{"compound": "Ba2SnPbO6", "space_group": "C2/m", "system": "uniaxial [100] strain of -2%", "method": "GGA-PBEsol", "lowest optical phonon at the zone centre (negative if imaginary) [cm⁻¹]": 50.26}
{"compound": "Be2HgZnTe4", "space_group": "Pmm2", "method": "r²SCAN", "lowest optical phonon at the zone centre (negative if imaginary) [cm⁻¹]": 33.02}
{"compound": "Tl2Pb2S3", "space_group": "C2/m", "system": "+2% biaxial strain parallel to (001), zero out-of-plane strain", "method": "rVV10", "lowest optical phonon at the zone centre (negative if imaginary) [cm⁻¹]": 30.96}
{"compound": "V4MoAl", "space_group": "P4/mmm", "system": "pressurized to 6 GPa", "method": "HSE", "lowest optical phonon at the zone centre (negative if imaginary) [cm⁻¹]": 90.48}
{"compound": "cobalt(II) telluride", "space_group": "P6_3/mmc", "method": "MACE-MPA-0 (machine-learned potential)", "lowest optical phonon at the zone centre (negative if imaginary) [cm⁻¹]": 68.78}
{"compound": "alpha-vanadium pentoxide", "measured": "electronic permittivity = 4, refractive index = 2.42", "method": "GGA-PBEsol", "lowest optical phonon at the zone centre (negative if imaginary) [cm⁻¹]": 63.05, "mean electronic relative permittivity": 5.459, "long-wavelength refractive index (mean over directions)": 2.337}
{"compound": "Ti2SSeTe2", "space_group": "P3m1", "method": "r2SCAN+rVV10", "lowest optical phonon at the zone centre (negative if imaginary) [cm⁻¹]": 23.41}
{"compound": "Ba2SrLa3Ca6", "space_group": "I4mm", "system": "+3% biaxial strain parallel to (110)", "method": "CHGNet 0.3.0 (machine-learned potential)", "lowest optical phonon at the zone centre (negative if imaginary) [cm⁻¹]": 35.01}
{"compound": "Y4Te3", "space_group": "R-3m", "method": "r²SCAN", "lowest optical phonon at the zone centre (negative if imaginary) [cm⁻¹]": 56.79}
{"compound": "SrVF6", "space_group": "R-3m", "system": "+2% biaxial strain parallel to (11-20), zero out-of-plane strain", "method": "SevenNet-l3i5+D3(BJ) (machine-learned potential)", "lowest optical phonon at the zone centre (negative if imaginary) [cm⁻¹]": 32.04}
{"compound": "Ba2AuSb", "space_group": "P4/mmm", "method": "PET-OMat-S (machine-learned potential)", "lowest optical phonon at the zone centre (negative if imaginary) [cm⁻¹]": 12.62}
{"compound": "MoAu2", "space_group": "C2/c", "method": "GGA-PBEsol", "lowest optical phonon at the zone centre (negative if imaginary) [cm⁻¹]": -97.56}
{"compound": "ordered Ga0.75Al0.25As", "space_group": "R3m", "system": "lattice parameters set to Ga3AlP4 values", "method": "GGA-PBEsol", "lowest optical phonon at the zone centre (negative if imaginary) [cm⁻¹]": 42.17}
{"compound": "sphalerite-type cadmium telluride", "system": "+1% biaxial strain parallel to (110)", "measured": "unstrained CdTe (F-43m): thermal conductivity = 0.06 W/(cm K) (298 K, approximate value)", "method": "r²SCAN", "lowest optical phonon at the zone centre (negative if imaginary) [cm⁻¹]": 132.4, "mean lattice thermal conductivity at 300 K [W/(m K)]": 6.232, "mean lattice thermal conductivity at 300 K with a single isotope of each element [W/(m K)]": 6.353}
{"compound": "K3AgZn2Se4", "space_group": "Cm", "method": "GGA-PBEsol", "lowest optical phonon at the zone centre (negative if imaginary) [cm⁻¹]": 38.02, "mean electronic relative permittivity": 5.678, "long-wavelength refractive index (mean over directions)": 2.383}
{"compound": "Au2Ga", "space_group": "P6_3/mmc", "method": "AM05", "lowest optical phonon at the zone centre (negative if imaginary) [cm⁻¹]": 63.75}
{"compound": "In2B2N3As", "space_group": "Pmm2", "method": "HSE", "lowest optical phonon at the zone centre (negative if imaginary) [cm⁻¹]": -267.5}
{"compound": "ordered Ge0.5Si0.5O2", "space_group": "Cmmm", "method": "GGA-PBEsol", "lowest optical phonon at the zone centre (negative if imaginary) [cm⁻¹]": 181.5, "mean lattice thermal conductivity at 300 K [W/(m K)]": 49.20, "mean lattice thermal conductivity at 300 K with a single isotope of each element [W/(m K)]": 51.59}
{"compound": "Cr3Si-type Ti3Pt", "method": "GGA-PBEsol", "lowest optical phonon at the zone centre (negative if imaginary) [cm⁻¹]": 117.7}
{"compound": "HfZr3Br8", "space_group": "R3m", "method": "rVV10", "lowest optical phonon at the zone centre (negative if imaginary) [cm⁻¹]": 88.13}
{"compound": "MgCu2GeTe4", "space_group": "I-42m", "method": "r²SCAN", "lowest optical phonon at the zone centre (negative if imaginary) [cm⁻¹]": 49.75}
{"compound": "CuCoZnGa", "space_group": "F-43m", "method": "HSE", "lowest optical phonon at the zone centre (negative if imaginary) [cm⁻¹]": 156.8}
{"compound": "IrPd3", "space_group": "Pm-3m", "method": "GGA-PBEsol", "lowest optical phonon at the zone centre (negative if imaginary) [cm⁻¹]": 143.3, "electron-phonon coupling constant λ": 0.317, "electrons' mean free path at 300 K [nm]": 8.024}
{"compound": "CuAl4", "space_group": "R-3m", "method": "GGA-PBEsol", "lowest optical phonon at the zone centre (negative if imaginary) [cm⁻¹]": 92.60}